Calculated properties

| crystal | space group | method | result | experimental value |
|---|---|---|---|---|
| La$_{4}$Zn$_{3}$W$_{3}$O$_{18}$ | C2 | HSE06 hybrid DFT | volume per atom 13.2 A^3/atom | - |
| GaAlGe$_{2}$Se$_{2}$ | R3m | r2SCAN+rVV10 | magnetic moment per atom 0.00 Bohr magnetons per atom | - |
| Ca$_{3}$PbS$_{4}$ | P2$_{1}$/m | HSE06 hybrid DFT | computed E$_{g}$ 2.89 eV | - |
| Hg$_{5}$Cd$_{11}$P$_{32}$ | P1 | HSE06 hybrid DFT | computed E$_{g}$ 2.06 eV | - |
| CuGaSi$_{2}$O$_{6}$ | C2/c | HSE06 hybrid DFT | computed E$_{g}$ (direct) 4.05 eV; computed band gap including spin-orbit coupling 3.91 eV; density 3.37 g/cm^3; signed distance to the hull of all other phases (positive above) 55 meV/atom | - |
| silicon hexaboride | R$\bar{3}$m | r2SCAN meta-GGA | formation energy 0.04 eV/atom | SiB6 (phase not stated): formation enthalpy -122 kJ/mol |
| SrCaZnBi2 | Cmc21 | r2SCAN+rVV10 | density 6.59 g/cm^3; signed distance to the hull of all other phases (positive above) -17 meV/atom; E$_{coh}$ per atom 3.02 eV/atom | - |
| Cs$_{6}$YSb$_{3}$ | P2$_{1}$/m | r2SCAN+rVV10 | B$_{0}$ 13 GPa | - |